Computed values

formula	theory	E − E_initial [eV]
Si: silicon with 1 O and 3 H added, in charge state −1, structure fad084	PBEsol	-0.99